{"compound": "C54-titanium disilicide(001) surface", "system": "6.4 Å thick", "method": "DFT (PBE)", "surface energy γ [J m-2]": 1.91}
{"compound": "Pb₂Mo(0001) surface", "space_group": "P6₂22", "system": "10.1 Å thick", "method": "DFT (PBE)", "remark": "doubtful: it includes the strain energy of another functional's geometry", "surface energy γ [J m-2]": 0.56}
{"compound": "anatase iridium oxide(110) surface", "space_group": "I4₁/amd", "system": "6.8 Å thick", "method": "DFT-LDA", "remark": "doubtful: it includes the strain energy of another functional's geometry", "surface energy γ [J m-2]": 2.08}
{"compound": "ordered Ga₀.₄Al₀.₆(010) surface", "space_group": "Immm", "system": "10.3 Å thick", "method": "DFT-LDA", "remark": "doubtful: it includes the strain energy of another functional's geometry", "surface energy γ [J m-2]": 0.89}
{"compound": "Ga₃PdLa(100) surface", "space_group": "I4̄m2", "system": "6.3 Å thick", "method": "DFT (PBE)", "remark": "doubtful: it includes the strain energy of another functional's geometry", "surface energy γ [J m-2]": 1.10}
{"compound": "PbSiGe₂(112̄0) surface", "space_group": "R3m", "system": "8.3 Å thick", "method": "DFT (PBE)", "surface energy γ [J m-2]": 0.61}
{"compound": "In₃Ni₂(101̄0) surface", "space_group": "P3̄m1", "system": "11.3 Å thick", "method": "DFT (PBEsol)", "surface energy γ [J m-2]": 1.45}
{"compound": "ScInN2", "space_group": "R-3m", "system": "(10-10) surface, 4.7 Å film", "method": "DFT (PBEsol)", "surface energy γ [J m-2]": 2.47}
{"compound": "CdAu₃(111) surface", "space_group": "Pm3̄m", "system": "9.7 Å thick", "method": "DFT (PBE)", "surface energy γ [J m-2]": 0.62}
{"compound": "SnPb₂Se₃(100) surface", "space_group": "I4/mmm", "system": "4.3 Å thick", "method": "MACE-MPA-0 (machine-learned potential)", "surface energy γ [J m-2]": 0.15}
{"compound": "MoPt2", "space_group": "Immm", "system": "(001) surface, 8.3 Å film", "method": "MEAM (force field)", "surface energy γ [J m-2]": 2.64}
{"compound": "MnFe2Ni3", "space_group": "P2/m", "system": "(001) surface, 12.2 Å film", "method": "DFT (PBEsol)", "surface energy γ [J m-2]": 2.51}
{"compound": "Al₅Cu₃Ru₂(110) surface", "space_group": "C2/m", "system": "15.9 Å thick", "method": "MACE-MPA-0 (machine-learned potential)", "surface energy γ [J m-2]": 1.62}
{"compound": "lutetium sulfide(0001) surface", "space_group": "R3̄c", "system": "9.0 Å thick", "method": "MACE-MPA-0 (machine-learned potential)", "surface energy γ [J m-2]": 0.32}
{"compound": "tin antimonide(100) surface", "space_group": "P4/mmm", "system": "12.4 Å thick", "method": "DFT-LDA", "remark": "doubtful: it includes the strain energy of another functional's geometry", "surface energy γ [J m-2]": 0.56}
{"compound": "ScZr2C3", "space_group": "I4/mmm", "system": "(001) surface, 13.8 Å film", "method": "PET-OMAD-S (machine-learned potential)", "surface energy γ [J m-2]": 1.69}
{"compound": "Ru₂VTa(110) surface", "space_group": "P4/mmm", "system": "4.1 Å thick", "method": "DFT (PBEsol)", "surface energy γ [J m-2]": 2.83}
{"compound": "Sn₂CGe(100) surface", "space_group": "Pmn2₁", "system": "7.8 Å thick", "method": "DFT-LDA", "remark": "doubtful: it includes the strain energy of another functional's geometry", "surface energy γ [J m-2]": 0.99}
{"compound": "BaCu2S2", "space_group": "I4/mmm", "system": "(100) surface, 5.8 Å film", "method": "DFT (PBE)", "remark": "doubtful: it includes the strain energy of another functional's geometry", "surface energy γ [J m-2]": 0.73}
{"compound": "tin dioxide(0001) surface", "space_group": "P3₂21", "system": "6.3 Å thick", "method": "DFT-LDA", "surface energy γ [J m-2]": 1.28}
{"compound": "L12 CuAu₃(111) surface", "system": "11.5 Å thick", "method": "DFT (PBEsol)", "surface energy γ [J m-2]": 1.09}
{"compound": "SnMgLi₂Ge₂(112̄0) surface", "space_group": "R3m", "system": "9.0 Å thick", "method": "DFT (PBE)", "surface energy γ [J m-2]": 0.54}
{"compound": "rutile hafnia(001) surface", "system": "6.4 Å thick", "method": "DFT (PBEsol)", "surface energy γ [J m-2]": 1.72}
{"compound": "SnGeTe2", "space_group": "Cm", "system": "(010) surface, 6.4 Å film", "method": "DFT-LDA", "remark": "doubtful: it includes the strain energy of another functional's geometry", "surface energy γ [J m-2]": 0.58}